{"compound": "CrNi4", "space_group": "I4/m", "system": "same cell size and shape as NbNi4", "method": "DFT (PBEsol)", "mean nearest-neighbour distance [angstrom]": 2.511, "mean bond length between the Cr site and its 12 nearest neighbours [angstrom]": 2.533}
{"compound": "Ga3AsBi2", "space_group": "P3m1", "system": "same cell size and shape as Ga3AsSb2", "method": "DFT (PBEsol)", "mean nearest-neighbour distance [angstrom]": 2.537, "mean bond length between the Bi site and its 4 nearest neighbours [angstrom]": 2.638}
{"compound": "Ti4Ir7Ge6", "space_group": "Im-3m", "system": "same cell size and shape as Ti4Co7Ge6", "method": "DFT (PBEsol)", "mean nearest-neighbour distance [angstrom]": 2.422, "mean first-shell distance ⟨R⟩ for the Ir site [angstrom]": 2.377}
{"compound": "CoNiGe4", "space_group": "R-3m", "system": "same cell size and shape as RuNiGe4", "method": "r2SCAN meta-GGA", "mean nearest-neighbour distance [angstrom]": 2.483, "mean bond length between the Co site and its 8 nearest neighbours [angstrom]": 2.481}
{"compound": "RhCo6Ni5", "space_group": "P3m1", "system": "+1.6% strain along the [0001] axis, no transverse cell relaxation", "method": "DFT (PBE)", "mean nearest-neighbour distance [angstrom]": 2.494, "shortest Rh nearest-neighbour distance [angstrom]": 2.531, "longest Rh–X distance (X = first-shell neighbor) [angstrom]": 2.657}
{"compound": "Cd6Te5Se", "space_group": "P31m", "system": "(0001) biaxial strain, ε∥ = +2.4%, ε⊥ = 0", "method": "DFT (PBE)", "mean nearest-neighbour distance [angstrom]": 2.835, "shortest Se nearest-neighbour distance [angstrom]": 2.738, "longest Se–X distance (X = first-shell neighbor) [angstrom]": 2.760}
{"compound": "fcc silver", "method": "DFT (PBEsol)", "remark": "doubtful", "mean nearest-neighbour distance [angstrom]": 2.865, "mean bond length between the Ag site and its 12 nearest neighbours [angstrom]": 2.865}
{"compound": "HfZrS2Se2", "space_group": "P-3m1", "system": "(0001) biaxial strain, ε∥ = +2%, ε⊥ = 0", "method": "PBE+D3(BJ)", "mean nearest-neighbour distance [angstrom]": 2.627, "shortest S nearest-neighbour distance [angstrom]": 2.568, "longest S–X distance (X = first-shell neighbor) [angstrom]": 2.568}
{"compound": "Zr2N", "space_group": "P42/mnm", "system": "same cell size and shape as Ti2N", "method": "r2SCAN meta-GGA", "mean nearest-neighbour distance [angstrom]": 2.045, "mean bond length between the Zr site and its 3 nearest neighbours [angstrom]": 2.079}
{"compound": "FeS", "system": "sheet, +0.75% uniaxial strain in its plane, at right angles to a shortest lattice vector", "method": "DFT (PBEsol)", "mean nearest-neighbour distance [angstrom]": 2.154, "thickness between the outermost atoms [angstrom]": 2.438, "shortest S nearest-neighbour distance [angstrom]": 2.154, "longest S–X distance (X = first-shell neighbor) [angstrom]": 2.160, "in-plane lateral strain [%]": -0.523}
{"compound": "In3Al2As3Bi2", "space_group": "Cm", "system": "on the lattice of In3Al2As3Sb2", "method": "DFT (PBE)", "mean nearest-neighbour distance [angstrom]": 2.624, "mean bond length between the Bi site and its 4 nearest neighbours [angstrom]": 2.780}
{"compound": "Ga2Al2N3Sb", "space_group": "Pm", "system": "same cell size and shape as Ga2Al2N3As", "method": "DFT (PBEsol)", "mean nearest-neighbour distance [angstrom]": 1.970, "mean bond length between the Sb site and its 4 nearest neighbours [angstrom]": 2.478}